## bare TiN(100), one impact of a neutral 5 eV F atom, incident along the normal, aimed at a point 0.1 Å from the highest Ti atom, on a line that passes 0.10 Å from Ti 0.2 Å below the top and 0.10 Å from N 2.2 Å below the top, slab at 0 K
r2SCAN molecular dynamics results
remark: the total energy wasn't well conserved; one trajectory, not a mean
kinetic energy of the remaining atoms at the end of the simulation (150 fs): 2.16 eV
potential energy change at the end of the simulation (150 fs): 1.78 eV
total energy absorbed by the damping that represents the bulk at the final time of 150 fs: 0.51 eV